Computed values

## chalcopyrite SnZnAs2
r²SCAN+rVV10 results
root-mean-square displacement of Zn along one axis at 298 K: 0.113 Å
root-mean-square displacement of Sn along one axis at 298 K: 0.098 Å
root-mean-square displacement of As along one axis at 298 K: 0.097 Å

## Ni2Ti2GeSb [I-42d, #122]
r2SCAN meta-GGA results
root-mean-square displacement of Ti along one axis at 298 K: 0.070 Å
root-mean-square displacement of Ni along one axis at 298 K: 0.071 Å
root-mean-square displacement of Ge along one axis at 298 K: 0.069 Å
root-mean-square displacement of Sb along one axis at 298 K: 0.064 Å

## In2YbSe4 [Cccm, #66]
r²SCAN+rVV10 results
root-mean-square displacement of Yb along one axis at 298 K: 0.128 Å
root-mean-square displacement of In along one axis at 298 K: 0.121 Å
root-mean-square displacement of Se along one axis at 298 K: 0.114 Å

## In7Sr11 [Fm-3m, #225]
r2SCAN meta-GGA results
root-mean-square displacement of Sr along one axis at 298 K: 0.145 Å
root-mean-square displacement of In along one axis at 298 K: 0.134 Å

## hexagonal Y2O2S
r2SCAN meta-GGA results
root-mean-square displacement of Y along one axis at 298 K: 0.064 Å
root-mean-square displacement of O along one axis at 298 K: 0.074 Å
root-mean-square displacement of S along one axis at 298 K: 0.074 Å

## VMnLiO4 [Cmcm, #63]
r²SCAN+U results
root-mean-square displacement of Li along one axis at 298 K: 0.128 Å
root-mean-square displacement of Mn along one axis at 298 K: 0.082 Å
root-mean-square displacement of V along one axis at 298 K: 0.070 Å
root-mean-square displacement of O along one axis at 298 K: 0.091 Å

## pyrite-type CoSe2
r2SCAN meta-GGA results
root-mean-square displacement of Co along one axis at 298 K: 0.070 Å
root-mean-square displacement of Se along one axis at 298 K: 0.070 Å

## ZrNb(PO4)3 [R3c]
r2SCAN meta-GGA results
root-mean-square displacement of Zr along one axis at 298 K: 0.070 Å
root-mean-square displacement of Nb along one axis at 298 K: 0.065 Å
root-mean-square displacement of P along one axis at 298 K: 0.076 Å
root-mean-square displacement of O along one axis at 298 K: 0.122 Å

## BaSrSi [Pnma]
r2SCAN meta-GGA results
root-mean-square displacement of Ba along one axis at 298 K: 0.134 Å
root-mean-square displacement of Sr along one axis at 298 K: 0.147 Å
root-mean-square displacement of Si along one axis at 298 K: 0.134 Å

## Sr2Sn3O8 [C2/m]
r2SCAN meta-GGA results
root-mean-square displacement of Sr along one axis at 298 K: 0.079 Å
root-mean-square displacement of Sn along one axis at 298 K: 0.066 Å
root-mean-square displacement of O along one axis at 298 K: 0.083 Å

## MnCa2As2 [Ibam, #72]
r2SCAN meta-GGA results
root-mean-square displacement of Ca along one axis at 298 K: 0.108 Å
root-mean-square displacement of Mn along one axis at 298 K: 0.095 Å
root-mean-square displacement of As along one axis at 298 K: 0.099 Å

## SnTb2S5 [Pbam, #55]
r2SCAN meta-GGA results
root-mean-square displacement of Tb along one axis at 298 K: 0.082 Å
root-mean-square displacement of Sn along one axis at 298 K: 0.079 Å
root-mean-square displacement of S along one axis at 298 K: 0.082 Å

## Cr2Sr6Li2ON8 [P-1, #2]
r2SCAN meta-GGA results
root-mean-square displacement of Li along one axis at 298 K: 0.103 Å
root-mean-square displacement of Sr along one axis at 298 K: 0.089 Å
root-mean-square displacement of Cr along one axis at 298 K: 0.065 Å
root-mean-square displacement of O along one axis at 298 K: 0.116 Å
root-mean-square displacement of N along one axis at 298 K: 0.089 Å

## CsCl-type TlI [Pm-3m, #221]
r²SCAN+rVV10 results
root-mean-square displacement of Tl along one axis at 298 K: 0.208 Å
root-mean-square displacement of I along one axis at 298 K: 0.159 Å

## CrCu3S4 [P-43m, #215]
r2SCAN meta-GGA results
root-mean-square displacement of Cu along one axis at 298 K: 0.119 Å
root-mean-square displacement of Cr along one axis at 298 K: 0.085 Å
root-mean-square displacement of S along one axis at 298 K: 0.100 Å

## C54-TiSi2
r2SCAN meta-GGA results
root-mean-square displacement of Ti along one axis at 298 K: 0.055 Å
root-mean-square displacement of Si along one axis at 298 K: 0.070 Å

## Na2O2 [P-62m, #189]
r2SCAN meta-GGA results
root-mean-square displacement of Na along one axis at 298 K: 0.103 Å
root-mean-square displacement of O along one axis at 298 K: 0.099 Å

## KGeH [P2_1/m, #11]
r²SCAN+rVV10 results
root-mean-square displacement of K along one axis at 298 K: 0.154 Å
root-mean-square displacement of Ge along one axis at 298 K: 0.129 Å
root-mean-square displacement of H along one axis at 298 K: 0.193 Å

## Tl2SiS3 [P-1, #2]
r²SCAN+rVV10 results
root-mean-square displacement of Tl along one axis at 298 K: 0.187 Å
root-mean-square displacement of Si along one axis at 298 K: 0.134 Å
root-mean-square displacement of S along one axis at 298 K: 0.156 Å

## antiperovskite AlGd3C
r2SCAN meta-GGA results
root-mean-square displacement of Gd along one axis at 298 K: 0.099 Å
root-mean-square displacement of Al along one axis at 298 K: 0.102 Å
root-mean-square displacement of C along one axis at 298 K: 0.080 Å

## ScCuTe2 [C2/m, #12]
r²SCAN+rVV10 results
root-mean-square displacement of Cu along one axis at 298 K: 0.123 Å
root-mean-square displacement of Sc along one axis at 298 K: 0.104 Å
root-mean-square displacement of Te along one axis at 298 K: 0.097 Å

## CrBeSm3S7 [P6_3, #173]
r2SCAN meta-GGA results
root-mean-square displacement of Sm along one axis at 298 K: 0.089 Å
root-mean-square displacement of Be along one axis at 298 K: 0.097 Å
root-mean-square displacement of Cr along one axis at 298 K: 0.076 Å
root-mean-square displacement of S along one axis at 298 K: 0.087 Å

## B2 ScMg [Pm-3m]
r2SCAN meta-GGA results
root-mean-square displacement of Sc along one axis at 298 K: 0.108 Å
root-mean-square displacement of Mg along one axis at 298 K: 0.110 Å

## Bi4Ni4Zr3 [I-42m, #121]
r2SCAN meta-GGA results
root-mean-square displacement of Zr along one axis at 298 K: 0.068 Å
root-mean-square displacement of Ni along one axis at 298 K: 0.076 Å
root-mean-square displacement of Bi along one axis at 298 K: 0.074 Å

## LaPN2 [C2/c, #15]
r2SCAN meta-GGA results
root-mean-square displacement of La along one axis at 298 K: 0.084 Å
root-mean-square displacement of P along one axis at 298 K: 0.105 Å
root-mean-square displacement of N along one axis at 298 K: 0.102 Å

## ScZn2BiO6 [R3, #146]
r2SCAN meta-GGA results
root-mean-square displacement of Bi along one axis at 298 K: 0.060 Å
root-mean-square displacement of Zn along one axis at 298 K: 0.088 Å
root-mean-square displacement of Sc along one axis at 298 K: 0.069 Å
root-mean-square displacement of O along one axis at 298 K: 0.083 Å

## Ni2Ge [Pnma]
r2SCAN meta-GGA results
root-mean-square displacement of Ni along one axis at 298 K: 0.086 Å
root-mean-square displacement of Ge along one axis at 298 K: 0.081 Å

## nevskite (BiSe)
r²SCAN+rVV10 results
root-mean-square displacement of Bi along one axis at 298 K: 0.124 Å
root-mean-square displacement of Se along one axis at 298 K: 0.107 Å

## IrMnBa2O6 [Fm-3m, #225]
r²SCAN+U results
root-mean-square displacement of Ba along one axis at 298 K: 0.079 Å
root-mean-square displacement of Mn along one axis at 298 K: 0.081 Å
root-mean-square displacement of Ir along one axis at 298 K: 0.054 Å
root-mean-square displacement of O along one axis at 298 K: 0.104 Å

## Ni4YSi [Cmmm, #65]
r2SCAN meta-GGA results
root-mean-square displacement of Y along one axis at 298 K: 0.076 Å
root-mean-square displacement of Ni along one axis at 298 K: 0.073 Å
root-mean-square displacement of Si along one axis at 298 K: 0.070 Å

## Tl6TeO6 [R-3, #148]
r2SCAN meta-GGA results
root-mean-square displacement of Tl along one axis at 298 K: 0.153 Å
root-mean-square displacement of Te along one axis at 298 K: 0.103 Å
root-mean-square displacement of O along one axis at 298 K: 0.135 Å

## K3NaMo2O8 [C2/c]
r2SCAN meta-GGA results
root-mean-square displacement of K along one axis at 298 K: 0.157 Å
root-mean-square displacement of Na along one axis at 298 K: 0.126 Å
root-mean-square displacement of Mo along one axis at 298 K: 0.112 Å
root-mean-square displacement of O along one axis at 298 K: 0.173 Å